Calculated properties

DFT-r2SCAN predicts that the complex formed by a substitutional Ga impurity at the In site and an O self-interstitial (Ga_{In}–O_{i}) in bixbyite In2O3 (charge 0, on the In site with 6 O at 2.13 to 2.23 Å, atom: In with 7 O at 2.15 to 2.27 Å, 2.3 Å from the defect) has a Bader charge of In (ground state) of 1.98 e and a change in the Bader charge of In (from the perfect crystal) of 0.04 e. DFT-r2SCAN gives InP (F-43m) a Bader charge of In (on the site beside 4 P) of 0.95 e and a Bader charge of P (on the site beside 4 In) of -0.95 e. r²SCAN on r²SCAN+rVV10 geometries gives a surface In atom (bonded to 3 O, and to C of the adsorbate; 0.5 Å below the adsorbate-free surface's top heavy atom) beside reacted (3-dimethylaminopropyl)dimethylindium (split into C6H15InN (on O) and CH3 (on In)) on clean surface of InGaZnO4 in the amorphous phase (coverage 0.86 per nm²) (remark: one small patch, and a learned potential made the glass; other products may be lower) a Bader charge of In (ground state) of 1.65 e and a Bader charge of In (with the core hole, counting its charge) of 2.07 e.